Crystal; Space group; Method; E_f [eV per atom]
TlCdSbS3; Pmn21; r²SCAN; -0.5
ordered PbZr0.75Ti0.25O3; #8; HSE; -2.5